Computed values

| formula | symmetry | system | method | remark | result |
|---|---|---|---|---|---|
| Sb on Ge's site in free-standing monolayer GeS (puckered) | - | - | HSE06 | the defect holds the carrier little better than the perfect sheet does; an unsure charge correction; such values missed their lab check | (-2/-1) charge transition level above the VBM 3.19 eV; (-2/-1) charge transition level below the CBM -0.73 eV; Fermi-level position of the -1/-2 charge-state transition, with the vacuum level as zero -2.41 eV |
| beta-Si3N4 | - | interstitial oxygen atom, charge-state-specific ground-state geometry | HSE06 | not checked against measurements | (0/+1) charge transition level above the VBM 0.05 eV; pressure coefficient of the energy separation from the VBM up to the (+1/0) level -49 meV/GPa; pressure coefficient of the (+1/0) transition level relative to the conduction band, as depth below the CBM 63 meV/GPa |
| 2H-WS2 | - | silicon replacing tungsten | G0W0@r2SCAN + r2SCAN+rVV10 relaxation energies | not converged with the cell's size; not checked against measurements | (-2/-1) charge transition level above the VBM 0.92 eV |
| Si substitutional at the Sn site of freestanding single-layer 1T-SnS2 | - | - | HSE06 | the defect holds the carrier little better than the perfect sheet does; one charge is never the lowest in HSE06 (negative U); such values missed their lab check | (0/+1) charge transition level above the VBM -0.06 eV; (0/+1) charge transition level below the CBM 2.58 eV; Fermi-level position of the +1/0 charge-state transition, with the vacuum level as zero -7.50 eV |
| N on O's site in amorphous In-Zn oxide (In:Zn = 2:1) | - | at an O site originally bonded to In at 2.05 Å, In at 2.10 Å, In at 2.20 Å, In at 2.34 Å | HSE06 | a learned potential made the glass; not checked against measurements, and a related check on crystals missed; one site in one model | (-1/+1) charge transition level above the VBM 2.17 eV |
| wurtzite GaN | P63mc | rhenium replacing gallium, charge-state-specific ground-state geometry | HSE06 | not checked against measurements | (+1/+2) charge transition level above the VBM 2.01 eV; pressure coefficient of the energy separation from the VBM up to the (+2/+1) level -9 meV/GPa; pressure coefficient of the (+2/+1) transition level relative to the conduction band, as depth below the CBM 47 meV/GPa |
| bixbyite In2O3 | Ia-3 | arsenic replacing oxygen | DD-RSH-CAM | the host's gap may be too wide; this method missed its lab check | (+1/+3) charge transition level above the VBM 2.82 eV; (+1/+3) charge transition level below the CBM 0.86 eV |
| Si on Se's site in free-standing monolayer 2H-WSe2 | - | - | r2SCAN+rVV10 | such values missed their lab check | (-1/0) charge transition level above the VBM 0.86 eV; (-1/0) charge transition level below the CBM 0.85 eV; Fermi-level position of the 0/-1 charge-state transition, with the vacuum level as zero -4.49 eV; (-2/-1) charge transition level above the VBM 2.25 eV; (-2/-1) charge transition level below the CBM -0.55 eV; Fermi-level position of the -1/-2 charge-state transition, with the vacuum level as zero -3.10 eV |
| monoclinic HfO2 | P21/c | rhenium replacing hafnium, net spin moment: 3 μB for charge 0, 2 μB for charge -1 | HISS | this method missed its lab check | (-1/0) charge transition level above the VBM 5.26 eV; (-1/0) charge transition level below the CBM 1.32 eV |
| isolated Ti adatom on an unsupported GaSe monolayer | - | - | r2SCAN+rVV10 | such values missed their lab check | (+1/+2) charge transition level above the VBM 0.10 eV; (+1/+2) charge transition level below the CBM 2.49 eV; Fermi-level position of the +2/+1 charge-state transition, with the vacuum level as zero -5.99 eV |
| ZrSiO4 | I41/amd | Sn on Zr's site | DD-RSH-CAM | - | (-2/0) charge transition level above the VBM 5.87 eV; (-2/0) charge transition level below the CBM 2.11 eV |
| added Zn atom in a-CaMgSi2O6 | - | ensemble mean over amorphous models, lowest-energy site in each | r2SCAN+rVV10 on r2SCAN geometries | not checked against measurements; a learned potential made the glass | (0/+2) charge transition level above the VBM 3.26 eV |
| diamond cubic Si | - | interstitial oxygen atom next to a monovacancy, charge-state-specific ground-state geometry | r²SCAN | - | (-1/0) charge transition level above the VBM 0.64 eV; pressure coefficient of the energy separation from the VBM up to the (0/-1) level 13 meV/GPa; pressure coefficient of the (0/-1) transition level relative to the conduction band, as depth below the CBM -31 meV/GPa |
| ZrO2 | P42/nmc | interstitial iron atom | r2SCAN with HSE06 band edges | a lower state may be missing; less sure for a partly filled d or f shell; an unsure finite-size correction; the host's gap may be too narrow | (+4/+6) charge transition level above the VBM 1.65 eV; (+4/+6) charge transition level below the CBM 4.05 eV |
| N on O's site in amorphous Ga-Zn oxide (Ga:Zn = 1:2) | - | at an O site originally bonded to Ga at 1.86 Å, Ga at 1.87 Å, Zn at 2.00 Å | r²SCAN | a learned potential made the glass; not checked against measurements, and a related check on crystals missed; one site in one model | (-1/+1) charge transition level above the VBM 0.56 eV |
| cubic BN | - | phosphorus replacing nitrogen | r2SCAN with HSE06 band edges | the host's gap may be too narrow | (0/+1) charge transition level above the VBM 0.72 eV; (0/+1) charge transition level below the CBM 5.07 eV |
| O at an interstitial site in amorphous In-Zn oxide (In:Zn = 1:1 at. ratio) | - | at a site where it rests at charge 0 as a peroxide ion, with O bonded to Zn at 2.08 Å, In at 2.18 Å, and O bonded to Zn at 1.96 Å, In at 2.19 Å, Zn at 2.36 Å | r²SCAN | a learned potential made the glass; not checked against measurements, and a related check on crystals missed; one site in one model | (-2/0) charge transition level above the VBM 0.43 eV |
| YAl3N4 | Cm | nickel replacing aluminum, alloy with ordered site occupancy, 2a crystallographic site with 4 adjacent nitrogen atoms, 1.96 Å away on average | r2SCAN with HSE06 band edges | less sure for a partly filled d or f shell; the host's gap may be too narrow; this method missed its lab check | (0/+3) charge transition level above the VBM 0.74 eV; (0/+3) charge transition level below the CBM 2.97 eV; (-1/0) charge transition level above the VBM 1.52 eV; (-1/0) charge transition level below the CBM 2.19 eV; (-2/-1) charge transition level above the VBM 2.79 eV; (-2/-1) charge transition level below the CBM 0.92 eV |
| interstitial Cr inside the layer in free-standing monolayer 2H-MoTe2 | - | - | r2SCAN+rVV10 | such values missed their lab check | (+1/+2) charge transition level above the VBM -0.36 eV; (+1/+2) charge transition level below the CBM 1.53 eV; Fermi-level position of the +2/+1 charge-state transition, with the vacuum level as zero -5.43 eV; (0/+1) charge transition level above the VBM 0.34 eV; (0/+1) charge transition level below the CBM 0.84 eV; Fermi-level position of the +1/0 charge-state transition, with the vacuum level as zero -4.74 eV |
| zinc-blende CdS | F-43m | interstitial Ru | r2SCAN with HSE06 band edges | a lower state may be missing; less sure for a partly filled d or f shell | (+1/+2) charge transition level above the VBM 0.99 eV; (+1/+2) charge transition level below the CBM 1.11 eV; (0/+1) charge transition level above the VBM 1.88 eV; (0/+1) charge transition level below the CBM 0.23 eV |
| zinc-blende InP | F-43m | oxygen replacing phosphorus, net spin moment: 0 μB for charge +1, 1 μB for charge 0 | DD-r2SCAN | - | (0/+1) charge transition level above the VBM 1.16 eV; (0/+1) charge transition level below the CBM 0.32 eV |
| β-Ga2O3 | C2/m | silver replacing gallium, Ga site surrounded by 6 O atoms averaging 2.00 Å away, m_tot(q = -1) = 1 μB, m_tot(q = -2) = 0 μB | r²SCAN | this method missed its lab check | (-2/-1) charge transition level above the VBM 2.69 eV; (-2/-1) charge transition level below the CBM 0.33 eV |
| Ti substitutional at the Hf site of freestanding single-layer 1T-HfS2 | - | - | r2SCAN+rVV10 | such values missed their lab check | (0/+2) charge transition level above the VBM -0.56 eV; (0/+2) charge transition level below the CBM 2.19 eV; Fermi-level position of the +2/0 charge-state transition, with the vacuum level as zero -7.27 eV; (-1/0) charge transition level above the VBM 1.52 eV; (-1/0) charge transition level below the CBM 0.11 eV; Fermi-level position of the 0/-1 charge-state transition, with the vacuum level as zero -5.19 eV |
| zinc-blende GaP | F-43m | interstitial hydrogen atom next to nitrogen replacing phosphorus, charge-state-specific ground-state geometry | HSE06 | not checked against measurements | (0/+1) charge transition level above the VBM 1.34 eV; pressure coefficient of the energy separation from the VBM up to the (+1/0) level -11 meV/GPa; pressure coefficient of the (+1/0) transition level relative to the conduction band, as depth below the CBM -8 meV/GPa |